Simulation summary

According to DFT-r2SCAN, La2SiO4Se (space group Pbcm) has a mean phonon frequency (La) of 126 cm-1, a mean phonon frequency (Si) of 580 cm-1, a mean phonon frequency (O) of 464 cm-1 and a mean phonon frequency (Se) of 117 cm-1.